Mg2PtCd [No. 225] by DFT-r2SCAN -> net magnetic moment μ 0.0 μ_B/atom